Calculated properties

Compound; Space group; System; Theory; Remark; Result
4H-SiC; -; carbon–silicon divacancy, 4H polytype, charge +1, spin 3/2, on the hexagonal site of C and the hexagonal site of Si, about C3v symmetry, nucleus: Si with 4 C at 1.85 to 1.89 Å, 1.85 Å from the atom with the most spin, mean of 3 alike; r2SCAN on HSE06 geometries; "a state with opposed spins is lower; not HSE06's ground state"; integrated spin magnetization in the atom's Voronoi volume 0.004 electrons
Si; -; C interstitial, charge -1, spin 1/2, about Cs symmetry, nucleus: Si with 1 C at 1.81 Å and 3 Si at 2.32 to 2.44 Å, 2.71 Å from the atom with the most spin; HSE06; -; "integrated spin magnetization in the atom's Voronoi volume 0.019 electrons; PAW-sphere s spin population of the atom 0.005 electrons; atomic p spin population ρ_p (PAW sphere) -0.002 electrons; d-orbital spin population in the atom's PAW sphere 0.005 electrons"
ferroelectric orthorhombic HfO2; -; defect pair of a N-on-O substitution and an O vacancy, charge 0, spin 1/2, on the O site with 3 Hf at a mean 2.10 Å and the O site with 4 Hf at a mean 2.18 Å, about C1 symmetry, nucleus: Hf with 6 O at 2.06 to 2.26 Å and 1 N at 2.14 Å, 6.39 Å from the atom with the most spin; r2SCAN on HSE06 geometries; the electron may be partly the host's own; integrated spin magnetization in the atom's Voronoi volume 0.011 electrons
α-quartz SiO2; P3221; Al on Si's site next to F on O's site, charge +1, spin 1/2, about C1 symmetry, nucleus: Si with 4 O at 1.59 to 1.65 Å, 1.65 Å from the atom with the most spin; PBEsol on HSE06 geometries; HSE06, which gave the structure, may spread the hole too far; integrated spin magnetization in the atom's Voronoi volume -0.006 electrons
β-Si3N4; -; C interstitial, charge -1, spin 1/2, about Cs symmetry, nucleus: Si with 3 N at 1.72 to 1.74 Å and 1 C at 1.85 Å, 2.52 Å from the atom with the most spin, mean of 2 alike; DD-PBE0 on HSE06 geometries; -; integrated spin magnetization in the atom's Voronoi volume 0.030 electrons
sinoite (Si2N2O); -; defect pair of an O vacancy and a H interstitial, charge -2, spin 1/2, about C1 symmetry, nucleus: Si with 1 H at 1.56 Å, 3 N at 1.89 to 2.03 Å and 1 Si at 2.29 Å, with the most spin; DD-PBE0 on HSE06 geometries; -; integrated spin magnetization in the atom's Voronoi volume 0.317 electrons